Computed values

formula & space group & case & functional & length of the shortest P–N bond at the defect center [Å] \\
\hline
β-Si$_{3}$N$_{4}$ & P6$_{3}$/m, #176 & phosphorus-magnesium pair (P$_{Si}$–Mg$_{Si}$), charge state 0, C1 symmetry & HSE06 at r2SCAN's lattice & 1.566 \\